DFT results

1. silicon-rich hydrogenated amorphous silicon nitride (SiN:H) with 13% H (modelled as Si52N56H16), reaction Si-H + HBr → Si-Br + H2 of one molecule with one Si-H bond, at one 1.49 Å bond picked as typical, with the attacked Si bonded to 2 H and 2 N, and the leaving H to 1 Si: r²SCAN+rVV10 (remark: this method missed its lab check on reaction energies; the glass is a bond-switching model) reaction energy (relative to the gas-phase molecule and pristine glass, by-product in the gas phase, negative if exothermic) -0.46 eV
2. the reaction NH* + O* → OH* + N* on Pt(111): RPBE//rev-vdW-DF2 (remark: not checked against measurements) ΔE_rxn (species adsorbed separately) 0.27 eV
3. the reaction CH3NC(CH3)NCH2* → CH3NC(CH3)NCH* + H* on Cu(111): rev-vdW-DF2 (remark: not checked against measurements) ΔE_rxn (species adsorbed separately) 0.55 eV
4. α-cristobalite SiO₂(101) with a single-silanol surface concentration of 4.9 × 10¹⁴ cm⁻², reaction Mg-O-H* + SiH3(NiPr2) → Mg-O-SiH3* + HNiPr2 (next cycle's ligand exchange; following O-H* + MgCp2 → O-Mg(C5H5)* + CpH and then O-Mg(C5H5)* + H2O → O-Mg(OH)* + CpH; the grafted Mg is bonded to two O and one OH of the surface), 1.63 nm² cell: RPBE//r²SCAN+rVV10 (remark: not checked against measurements; the by-product is still bonded; the reference surface relaxed to a lower form; the starting fragment isn't quite the equation's; the surface rearranged as it relaxed) E(adsorbed products before desorption) − E(separated reactants) 0.35 eV, desorption energy of the gaseous byproduct -0.95 eV